Q: What does a collision-limit estimate on ωB97M(2)//PBE0-D3(BJ) give for the gas-phase reaction [AlCl2(NEtMe)]2 → 2 AlCl2(NEtMe) (remark: not checked against measurements)?
A: The upper-limit estimate of log10(k_∞ / s⁻¹) at T = 200 °C is -9.1, the upper-limit estimate of log10(k_∞ / s⁻¹) at T = 300 °C is -3.8 and the upper-limit estimate of log10(k_∞ / s⁻¹) at T = 400 °C is -0.1.